formula & symmetry & system & theory & remark & formation energy [eV] \\
\hline
YRhBi$_{2}$ & P4/nmm, tetragonal & neutral v$_\text{Y}$, 32-atom supercell, referenced to the pure elements & BEEF-vdW & doubtful: it includes the strain energy of another functional's geometry & 2.47 \\
Ge2TeS2 & Cc & neutral Ge vacancy (4-fold site), 30-atom cell, from the pure elements & PBEsol & - & 1.03 \\
La$_{2}$Pd$_{3}$Ga$_{4}$Sn & P$\bar{4}$m2, tetragonal & neutral Ga$_\text{i}$, 30-atom supercell, referenced to the pure elements & r2SCAN & - & 0.93 \\
Hf$_{6}$Ir$_{5}$Rh & P$\bar{1}$, triclinic & neutral v$_\text{Ir}$ (next to 8 Hf, 4 Ir and 2 Rh), 24-atom supercell, referenced to the pure elements & PET-OMat-S (machine-learned potential) & - & 2.29 \\
Sr$_{2}$Cu & C2/m, monoclinic & neutral v$_\text{Cu}$, 36-atom cell, Cu-rich growth conditions & SOGGA & doubtful: it includes the strain energy of another functional's geometry & 0.44 \\
Al$_{4}$NAs$_{3}$ & C2, monoclinic & neutral v$_\text{As}$ (site 2 of 2), 48-atom supercell, referenced to the pure elements & HSE06 & doubtful: it includes the strain energy of another functional's geometry & 1.67 \\
YCu2Zn & Pnma & neutral Y-on-Cu antisite (9-fold site), 32-atom cell, from the pure elements & LDA & doubtful: it includes the strain energy of another functional's geometry & 1.04 \\
In$_{4}$NP$_{3}$ & P3m1, trigonal & neutral v$_\text{P}$ (site 1 of 3), 32-atom supercell, referenced to the pure elements & HSE06 & doubtful: it includes the strain energy of another functional's geometry & 2.30 \\
KLaTi2O6 & Imm2 & neutral K-on-La antisite, 40-atom cell, from the pure elements & HSE06 & doubtful: it includes the strain energy of another functional's geometry & 9.16 \\
Cd2HgZnS4 & I-4 & neutral S interstitial, 32-atom cell, from the pure elements & r2SCAN & - & 1.59 \\
Si$_{13}$C & Imm2, orthorhombic & neutral v$_\text{Si}$ (site 3 of 7), 28-atom cell, C-rich growth conditions & PBEsol & doubtful & 3.69 \\
Pb$_{3}$TeO$_{4}$I$_{2}$ & C2, monoclinic & neutral I$_\text{Pb}$ (site 2 of 3), 30-atom supercell, referenced to the pure elements & PBEsol & - & 3.48 \\
ZnMoO$_{4}$ & C2/m, monoclinic & neutral v$_\text{Mo}$ (site 2 of 2), 24-atom supercell, referenced to the pure elements & vdW-DF-cx & - & 10.45 \\
PtBi$_{2}$ & P$\bar{3}$m1, trigonal & neutral O$_\text{i}$, 27-atom cell, Bi-rich growth conditions & MACE-MPA-0 (machine-learned potential) & doubtful: it relaxed to a cell whose proportions differ from the given one's by over 8% & -0.92 \\
VTi3C3N & R3m & neutral C vacancy (site 1 of 3), 32-atom cell, from the pure elements & HSE06 & doubtful: it includes the strain energy of another functional's geometry & 1.27 \\
GaAl2BAs4 & Pmm2 & neutral B vacancy, 64-atom cell, from the pure elements & r²SCAN+D4 & doubtful: it includes the strain energy of another functional's geometry & 1.88 \\
TaNbRu$_{4}$Co$_{2}$ & Pmm2, orthorhombic & neutral Co$_\text{Ta}$, 32-atom supercell, referenced to the pure elements & PET-OMat-S (machine-learned potential) & - & 2.02 \\
SrPtAl$_{6}$ & P4/mmm, tetragonal & neutral H$_\text{i}$, 32-atom supercell, referenced to the pure elements & HSE06 & doubtful: it includes the strain energy of another functional's geometry & 0.56 \\
V$_{8}$W$_{5}$ & R$\bar{3}$m, rhombohedral & neutral Va$_\text{W}$ (6-fold site), 52-atom cell, V-rich growth conditions & r²SCAN+SOC & doubtful: it includes the strain energy of another functional's geometry & 2.17 \\
TiNbSi4 & C2/m & neutral Nb vacancy, 36-atom cell, from the pure elements & BEEF-vdW & doubtful: it includes the strain energy of another functional's geometry & 1.74 \\
MgPb3S3Se & P1 & neutral Pb vacancy (site 1 of 3), 32-atom cell, from the pure elements & r2SCAN & - & 2.40 \\
KLi$_{6}$IrO$_{6}$ & R$\bar{3}$m, rhombohedral & neutral O$_\text{i}$, 28-atom supercell, referenced to the pure elements & r2SCAN & - & 0.84 \\
gamma1-Cu$_{9}$Al$_{4}$ & - & neutral v$_\text{Al}$ (11-fold site), 52-atom cell, Al-rich growth conditions & r2SCAN & doubtful & 2.34 \\
La$_{3}$Rh$_{2}$Pt$_{7}$ & C2/m, monoclinic & neutral v$_\text{Rh}$, 36-atom supercell, referenced to the pure elements & PBEsol & - & 0.78 \\
CsLaCdTe$_{3}$ & Cmcm, orthorhombic & neutral v$_\text{Te}$ (5-fold site), 36-atom supercell, referenced to the pure elements & N12 & - & 2.16 \\
In$_{2}$Ga$_{2}$STe$_{5}$ & Cm, monoclinic & neutral S$_\text{Te}$ (next to 1 Ga and 2 In), 30-atom supercell, referenced to the pure elements & r2SCAN & - & -0.54 \\
ordered Ge$_{0.8}$Si$_{0.2}$ & I4$_{1}$/amd, tetragonal & neutral v$_\text{Ge}$ (next to 4 Ge), 50-atom cell, Si-rich growth conditions & r2SCAN & doubtful & 3.06 \\
Hf$_{6}$ZrC$_{3}$N$_{4}$ & C2/m, monoclinic & neutral C$_\text{i}$, 42-atom supercell, referenced to the pure elements & PBEsol & - & 4.57 \\
Ir$_{5}$Ge$_{7}$ & I4mm, tetragonal & neutral v$_\text{Ge}$ (site 2 of 3), 36-atom cell, Ge-rich growth conditions & r2SCAN & - & 1.96 \\
BaCu$_{2}$In & R$\bar{3}$m, rhombohedral & neutral v$_\text{Ba}$, 32-atom supercell, referenced to the pure elements & HSE06 & doubtful: it includes the strain energy of another functional's geometry & 2.38 \\
MgLaCu & P$\bar{6}$2m, hexagonal & neutral v$_\text{La}$, 27-atom supercell, referenced to the pure elements & PET-OMat-S (machine-learned potential) & - & 2.11 \\
Ti$_{3}$MoC$_{4}$ & R$\bar{3}$m, rhombohedral & neutral v$_\text{Mo}$, 32-atom supercell, referenced to the pure elements & MACE-MPA-0 (machine-learned potential) & - & 5.26 \\